Simulation summary

thermal ALD of CuAl2 on Al-terminated θ-CuAl2(001) from [CuCl]3, then Al(CH3)2Cl, then H2, doses: 10 Pa for 2 s then 100 Pa for 10 s then 100 Pa for 10 s, with 5 s purges by a mean-field microkinetic model on r2SCAN+rVV10//rev-vdW-DF2 (worse than guessing on published processes) (remark: this model missed its lab check; growth may be false or begin too cold, as the functionals may put it too far downhill; growth from the precursor alone may be false; saturation is unsure, as dense layers rebuild the surface; unlimited, CVD-like growth from an endless supply of gas, with solid C favoured; the amount may depend on the film's assumed reach; the co-reactant alone keeps depositing its own metal) => net Al growth per cycle (400 °C) 110 atoms/nm²